DFT results

Task: estimate the r2SCAN+D3(BJ)-ATM result for GaSc4InN6 (P3m1) (remark: doubtful: it includes the strain energy of another functional's geometry).
Answer: enthalpy of formation -1.52 eV/atom

Q: What does r2SCAN give for B6As3PSb2 (No. 1)?
A: The P–neighbour distance averaged over the 4 closest atoms is 1.995 Å.

Q: What does PBEsol give for MgZn4SeTe4 (No. 44)?
A: The enthalpy of formation is -0.54 eV/atom.

Q: What does MS1 give for TlTeS (No. 1)?
A: The volume is 32.8 A^3/atom.